| compound | space group | case | method | remark | result | observed |
|---|---|---|---|---|---|---|
| Ru2AgNiAl4 | #99 | - | HSE06 | - | elastic constant C33 192.3 GPa; elastic constant C44 90.32 GPa; Poisson's ratio (Hill average) 0.269; longitudinal speed of sound in a polycrystal 6.115 km/s; transverse speed of sound in a polycrystal 3.439 km/s; elastic Debye temperature 476.7 K | - |
| MgHCl | P63/mmc | +2.25% biaxial strain in the (11-20) plane | B3LYP | - | calculated band gap 4.55 eV | - |
| In2Si2O7 | #227 | (001) in-plane biaxial strain of -1% | r2SCAN | - | mean electron mass 0.31 m_e | - |
| PbGeBr4 | #10 | - | rVV10 | - | calculated smallest direct gap 2.065 eV | - |
| CuN3 | #141 | at 4 GPa | r2SCAN+rVV10 | - | calculated band gap 1.00 eV | CuN3 (I41/a) at ambient pressure: band gap = 4.17 eV |
| FeIr3 | Pm-3m | -1.6% uniaxial strain along [001] | r2SCAN | - | density of states within about 0.4 eV of the Fermi level 0.920 states/eV per atom; largest spin moment on one atom 3.186 μB; energy relative to the unstrained cell 3.338 meV/atom; uniaxial stress, positive in tension -4.749 GPa | - |
| ZrSeTe | #24 | +1% uniaxial deformation along [010], cell otherwise fixed | r2SCAN | - | onset of strong absorption (10 per μm) 1.940 eV; reflectance at 589 nm 29.84 %; refractive index at 589 nm 3.329; extinction coefficient at 589 nm 0.490; refractive index at 193 nm 1.542; extinction coefficient at 193 nm 1.151 | - |
| SrPbH2O2ClBr | #156 | -0.8% uniaxial deformation along [11-20] | GLLB-SC | - | calculated smallest direct gap 6.077 eV | - |
| SrGeBr6 | #166 | - | SOGGA | - | energy of formation -1.19 eV/atom | - |
| ScOs2Ge2 | #139 | - | HSE06 | - | calculated band gap 0.00 eV | - |
| HfTiMoPd | #99 | (001) in-plane biaxial strain of +3.6% | r2SCAN | - | volume 17.6 Å³/atom | - |
| AgMnInTe3 | #8 | UUD spin structure | LDA | - | net moment 0.28 μB/atom | - |
| Mn3FeNi4 | #10 | - | r2SCAN | - | net moment 2.16 μB/atom | - |
| BaCo4O7 | #176 | - | r2SCAN | not the ground state | density 5.580 g/cm³; mean distance to the nearest neighbour 1.943 Å; lattice constant a 4.939 Å; lattice constant c 13.66 Å; mean distance from the Co site to its first shell of neighbours 1.880 Å | - |
| Si2H7N3O2 | #2 | - | LDA | doubtful | hole mass (harmonic mean over directions) 7.439 m_e | - |
| CaMgV4O10 | #38 | - | HLE17 | - | calculated band gap 1.54 eV | - |